Calculated properties

crystal; symmetry; system; theory; remark; result; lab value
PtNi3Al4; P4/mmm, No. 123; -; optB88-vdW; -; V/N 13.0 A^3/atom; -
Sr3Fe2O5; Immm, No. 71; +1% (001) biaxial strain, out-of-plane dimension fixed; PBEsol; -; "mean nearest-neighbour distance 2.095 Å; smallest first-neighbour distance of iron 1.889 Å; maximum first-shell Fe–neighbour separation r_max 1.912 Å"; -
SnPb3Se4; Cmmm, No. 65; +0.75% biaxial strain parallel to (001); CHGNet 0.3.0 (machine-learned potential); -; V/N 29.5 A^3/atom; -
Ag7Mg; P-6m2; -; PET-OMat-S (machine-learned potential); -; bulk modulus B 84 GPa; -
cubic boron monophosphide; -; -; TASK; -; electron effective mass m* 0.29 m_e; electron mass 0.67 m_e (zincblende, 300 K)
Na2BiSbO6; R3, No. 146; +1% biaxial strain parallel to (0001); MACE-MPA-0 (machine-learned potential); -; V/N 14.4 A^3/atom; -
TiNbSi4; F222, No. 22; -; PET-MAD-S 1.6 (machine-learned potential); -; V/N 14.2 A^3/atom; -
Hf2VC3; P2_1/m, No. 11; -; PBE; -; V/N 11.4 A^3/atom; -
ThTc2Si2; I4/mmm, No. 139; +1.6% biaxial strain parallel to (001); optB86b-vdW; doubtful; strain energy 2.489 meV/atom; -
BaPbHf2O6; Amm2, No. 38; -; LDA; -; lowest zone-center optical phonon frequency (negative if imaginary) -33.17 1/cm; -
MgSnZnO3; P3m1; -; HSE06; -; theoretical band gap 1.78 eV; -
ordered Sc0.4In0.2Al0.2Ga0.2N; Cm, No. 8; +3% (001) biaxial strain, out-of-plane dimension fixed; SevenNet-0 (machine-learned potential); -; "strain energy 26.00 meV/atom; average in-plane stress (tensile positive) 11.41 GPa"; -